CCSD(T)//ωB97X-D3(BJ) predicts that gaseous SiH2Et (name: ethyldihydridosilicon) has an EA_adiab of 1.22 eV.
r2SCAN-D4//ωB97X-D3(BJ) gives gaseous YCp3 (name: tris(cyclopentadienyl)yttrium) (remark: not checked against measurements; more diffuse functions might bind the anion more) an EA_adiab of 0.48 eV and an E(neutral) − E(anion) at the anion's equilibrium geometry of 0.40 eV.
PBE0-D3(BJ)//ωB97X-D3(BJ) gives gaseous MnI(CO)5 (name: pentacarbonyliodomanganese) (remark: not checked against measurements) an EA_adiab of 1.76 eV.
B2GP-PLYP-D3(BJ)//ωB97X-D3(BJ) gives gaseous C2HF5 (name: pentafluoroethane) (remark: not checked against measurements; the ion is at best metastable) an adiabatic EA (large bond elongation in the anion) of -0.80 eV and a vertical detachment energy (VDE) of the highly stretched anion of 2.49 eV.